{"formula": "W₃RuCN₃", "sg": "P-6m2", "xc": "PET-OMAD-S (machine-learned potential)", "formation enthalpy [eV atom⁻¹]": -0.10}
{"formula": "InCu", "sg": "P63/mmc", "case": "at 10 GPa", "xc": "PET-MAD-S 1.6 (machine-learned potential)", "V/N [Å^3/atom]": 16.8}
{"formula": "Cd₄Mo", "sg": "Im-3m", "xc": "DFT-HSE06", "net magnetization [μ_B/atom]": 0.80}
{"formula": "La2Y2TeSe3At4", "sg": "Cm", "xc": "rev-vdW-DF2", "formation enthalpy [eV atom⁻¹]": -1.64}